Calculated properties

the gas-phase dissociative ionization e⁻ + Sb(SiH3)3 → Sb(SiH3)2 + SiH3⁺ + 2 e⁻ was studied in CCSD(T)//ωB97X-D3(BJ) (remark: not checked against measurements), where its thermochemical threshold energy at 0 K equals 10.59 eV.
Within PBEsol on HSE06 geometries, Au on Si's site in β-Si3N4 in P63/m (charge +1, spin 1, about C1 symmetry, nucleus: Si with 4 N at 1.70 to 1.77 Å, 1.77 Å from the atom with the most spin) is found to have a net spin on the atom (in its Voronoi cell) of 0.004 electrons.
The reaction CF3C2H4SH → C3H4F3S* + H* (by C-H scission, with the H going to the surface's N) on bare TiN(100) (1.16 nm² cell, gas at 10 Pa) was studied in transition-state theory on optB88-vdW//r²SCAN+rVV10 (remark: r2SCAN+rVV10 missed its lab check on sticking probabilities; with estimated vibrations), where its log10 of the rate constant of the reaction from the adsorbed state in s⁻¹ (250 °C) equals 4.9.
the gas-phase dissociation TiOI → TiI + O was studied in CCSD(T)//ωB97X-D3(BJ) (remark: not checked against measurements; some of this molecule's thresholds have a large triples correction), where its bond dissociation energy at 0 K equals 7.33 eV.
Within r2SCAN meta-GGA, an O atom (bonded to 3 In at 2.02 to 2.27 Å) in a-InZnO (In:Zn = 1:1) (defect-free, melt-quenched sample 2) (remark: such values missed their lab check; a learned potential made the glass) is found to have a quadrupole coupling C_Q of ¹⁷O of 6.07 MHz and a field-gradient asymmetry η of 0.02.
Within rev-vdW-DF2, AbC CbA-stacked bilayer ZrSe2 with antiparallel layer orientation (biaxial strain ε = +4%, site order: bottom to top, uppercase = anion) (remark: not checked against measurements; sensitive to the choice of valence shells) is found to have an energy relative to AbC AcB stacking of 69.74 meV per unit cell and an interlayer spacing between the facing atomic planes of 3.596 Å.
A Zn atom (bonded to 5 O at 1.91 to 2.49 Å) in amorphous Ga-Zn oxide (Ga:Zn = 2:1) (defect-free, quenched sample 2) was studied in HSE06 on r²SCAN geometries (remark: such values missed their lab check; a learned potential made the glass), where its quadrupole coupling C_Q of ⁶⁷Zn equals -29.4 MHz.
Within RPBE on r²SCAN geometries, Au_i in amorphous Cu50Ta50 (inserted into the largest voids, then relaxed, average over sites) (remark: not checked against measurements; a learned potential made the glass) is found to have a solution energy (against bulk Au) of 0.30 eV and a solution energy at the easiest hop's saddle (against bulk Au) of 1.55 eV.
Within scalar-relativistic r²SCAN, an isolated Ca⁰–Nb⁰ atom pair (pair potential normalized to the Coulomb repulsion of the bare nuclei, lowest electronic state obtained) (remark: not checked against measurements) is found to have a screening function (0.25 Å apart) of 0.185, a screening function (0.3 Å apart) of 0.147, a screening function (0.35 Å apart) of 0.119, a screening function (0.4 Å apart) of 0.0935, a screening function (0.45 Å apart) of 0.0751 and a screening function (0.5 Å apart) of 0.0615.
an isolated Li⁰–Kr⁰ atom pair (lowest-energy state found, with respect to the isolated atoms) was studied in scalar-relativistic CCSD(T) (remark: not checked against measurements), where its interaction energy (0.35 Å apart) equals 677.6 eV, its interaction energy (0.4 Å apart) equals 501.2 eV, its interaction energy (0.45 Å apart) equals 373.8 eV, its interaction energy (0.5 Å apart) equals 280.9 eV, its interaction energy (0.6 Å apart) equals 165.2 eV and its interaction energy (0.7 Å apart) equals 104.0 eV.
Within HSE06 (partly with r²SCAN force constants) + T-matrix and Boltzmann transport, the point defect Nb_{Si} in 3C-SiC in F-43m (charge state +1, free-carrier scattering neglected, defect concentration 1 × 10²⁰ cm⁻³) (remark: the same calculation in r2SCAN missed its lab check on dopants that give free carriers; the defect's scattering is probably a little low; may not be converged in the phonon mesh; from a small supercell, whose images affect the defect strongly) is found to have a lattice thermal conductivity at 300 K (with only the defect's force-constant change) of 326 W/(m K).
a free-standing Hf0.5Zr0.5O2 slab (parent phase: polar orthorhombic Pca21, orientation: (101), cation layers: 8) (polarization along c, Hf and Zr on alternating planes, (1×2) surface cell of 74 Å² with 3 OH⁻ bound to the positive side and 3 H⁺ to the negative side) was studied in PBEsol on r²SCAN+rVV10 geometries (remark: not checked against measurements; sensitive to the arrangement of H), where its vacuum level at the polarization's positive face minus that at its negative face equals 0.89 eV.